Calculated properties

| formula | space group | system | theory | remark | result |
|---|---|---|---|---|---|
| MgAl2O4 spinel | Fd-3m | C on Mg's site | DD-RSH-CAM | - | nearest-neighbor C-O distance (charge state -2) 1.27 Å; off-center displacement of C (charge state -2) 1.71 Å |
| gaseous AlF3 | - | name: aluminium trifluoride | CCSD(T)//ωB97X-D3(BJ) | - | vertical IP 15.48 eV; IP_ad 14.57 eV |
| gas-phase ion-pair formation e⁻ + MoCl3(OiPr) → MoCl2(OiPr)⁺ + Cl⁻ + e⁻ | - | - | B2GP-PLYP-D3(BJ)//ωB97X-D3(BJ) | not checked against measurements | reaction threshold energy from thermochemistry at 0 K 7.57 eV |
| low quartz (SiO₂) | - | interstitial fluorine, charge 0, spin 1/2, about C1 symmetry, nucleus: Si with 4 O at 1.60 to 1.68 Å, 1.68 Å from the atom with the most spin | r2SCAN on HSE06 geometries | - | net unpaired spin inside the atomic Voronoi polyhedron -0.007 electrons |
| clean C54-TiSi₂(001) | - | reaction Ru(acac)2(CO)2 → Ru(acac)(CO)2* + acac* (with further changes of bonds; Ru(acac)2(CO)2 = bis(acetylacetonato)dicarbonylruthenium), 1.57 nm² periodic slab model | optB88-vdW//r2SCAN+rVV10 | not checked against measurements; other bonds change too; the slab has a lower form | reaction energy from the separated reactants to the adsorbed products -4.26 eV |
| additional Na atom in carbon-doped oxide (SiCOH) with one methyl per Si atom | - | midgap Fermi level | r²SCAN | not checked against measurements; the glass is a bond-switching model | equilibrium charge state 1 e |
| Mo_6 cluster supported on a WSe₂ monolayer | - | putative global minimum, unreacted with the surface | rev-vdW-DF2 | the same calculation in r2SCAN+rVV10 missed its lab check; rests on an intact structure that is metastable against reacting with the surface | splitting energy into 4-atom + 2-atom adsorbed clusters 4.77 eV |
| alpha-Ga2O3 | R-3c | interstitial Mg, with the pure elements as reservoirs | r2SCAN with HSE06 band edges | a lower state may be missing; not checked against measurements | energy of defect formation with the Fermi level at the gap centre -2.24 eV; ground-state defect charge for EF − EV = Eg/2 2 e |